Formula  Space group  System  Theory  Remark  Result  experiment
V3Cr  P4/mmm  -  DFT (LDA)  -  DOS near E_F (about ±0.4 eV) 1.377 states/eV per atom  -
Fe2Ir2O7  Fd-3m  -  DFT-r2SCAN  not the ground state  DOS near E_F (about ±0.4 eV) 0.482 states/eV per atom; spin polarisation near the Fermi level 26.45 %; VRH shear modulus G 81.41 GPa; E_Hill 216.8 GPa; elastic stiffness constant C11 386.4 GPa; elastic stiffness constant C12 128.7 GPa  -
AlGe2Pd7  I4/mmm  As_{Ge} center, 1 in 6  WC  -  DOS near E_F (about ±0.4 eV) 0.324 states/eV per atom  -
Ti6ZnBi  Pm-3  Sb substituting for Bi, 1 in 4  HSE03  -  DOS near E_F (about ±0.4 eV) 1.107 states/eV per atom  -
TiRh4Al3  P4/mmm  neutral Rh vacancy, 32-atom cell  DFT (LDA)  -  DOS near E_F (about ±0.4 eV) 0.442 states/eV per atom  -
Ti5Sn3  P63/mcm  Y substituting for Sn, 1 in 12  DFT-r2SCAN  -  DOS near E_F (about ±0.4 eV) 0.908 states/eV per atom  -
Al2Cu2PtRhTi2  P-4m2  Ag_{Pt} center, 1 in 4  vdW-DF-C09  -  DOS near E_F (about ±0.4 eV) 0.535 states/eV per atom  -
Bi2Te3-type In2Te3  R-3m  Re_{In} center, 1 in 14  DFT-r2SCAN  -  DOS near E_F (about ±0.4 eV) 0.311 states/eV per atom  -
Np2Se5  P42/nmc  Sb_{Se} center (4-fold site), 10% Sb  optB88-vdW+SOC  -  DOS near E_F (about ±0.4 eV) 1.507 states/eV per atom; total spin magnetic moment of the cell 10.34 μB; largest local magnetic moment (spin contribution) 3.004 μB; highest atom-resolved orbital moment m_L in absolute value 3.172 μB  -
C6Hf3NbTa2  P-3m1  -  DFT-HSE06  -  DOS near E_F (about ±0.4 eV) 0.227 states/eV per atom  -
AuCa5Si2  Fmmm  Na_{Ca} center (site 2 of 3), 1 in 20  MS-B86bl  -  DOS near E_F (about ±0.4 eV) 0.536 states/eV per atom  -
In2NbS6Ta2  C2  -  optPBE-vdW  -  DOS near E_F (about ±0.4 eV) 0.270 states/eV per atom  -
AlCuNiZr  P-3m1  Zr_{Cu}× center, 32-atom cell  HISS  -  DOS near E_F (about ±0.4 eV) 0.382 states/eV per atom  -
Y3As2Bi  P-3m1  neutral Bi-on-As antisite, 24-atom cell  DFT-PBEsol  -  DOS near E_F (about ±0.4 eV) 0.226 states/eV per atom  -
BiPd2Sr  R-3m  -  rev-vdW-DF2  doubtful  DOS near E_F (about ±0.4 eV) 0.482 states/eV per atom  -
L12 MnNi3  Pm-3m  -  DFT-r2SCAN  -  DOS near E_F (about ±0.4 eV) 0.648 states/eV per atom; spin polarisation near the Fermi level -25.38 %; largest local magnetic moment (spin contribution) 3.620 μB  ordered moment 3.18 μB (for Mn, ordered alloy, average Mn moment)